Within ωB97M-V/SMD//B3LYP-D4, the rupture of the Si–N linkage of Si(NH$_2$)$_3$-NHSiH$_3$, a molecular model of silicon nitride, by HF together with HCl in aqueous medium (3 further explicit waters, etchant at 1 mol/L, its parts already together, associative path) (remark: this method missed its lab check) is found to have a Gibbs energy of the third intermediate relative to the separated reactants (adduct, 25 °C) of -156.7 kJ/mol, a Gibbs energy of the fourth transition state relative to the separated reactants (H transfer, 25 °C) of -114.0 kJ/mol, a Gibbs energy of the fourth intermediate relative to the separated reactants (adduct, 25 °C) of -116.3 kJ/mol, a Gibbs energy of the fifth transition state relative to the separated reactants (H transfer, 25 °C) of -114.3 kJ/mol, a Gibbs energy of the fifth intermediate relative to the separated reactants (adduct, 25 °C) of -129.3 kJ/mol and a Gibbs energy of the sixth transition state relative to the separated reactants (Si-N breaks, 25 °C) of -102.3 kJ/mol. the aqueous cleavage of the Sn-O bond of Sn(OH)3-OSn(OH)3 (a cluster model of SnO2) by oxalic acid (3 further explicit waters, etchant at 1 mol/L, a path on which the metal first binds the new group) was studied in ωB97M-V/C-PCM//B3LYP-D4 (remark: this method missed its lab check; includes the metal's uptake of water; the metal may hold too few waters; forms with a further bridge, which can be much lower, were left out), where its Gibbs energy of the third intermediate relative to the separated reactants (with the bond whole and a new group other than water on the metal, 25 °C) equals -152.8 kJ/mol and its Gibbs energy of the product complex relative to the separated reactants (25 °C) equals -106.3 kJ/mol.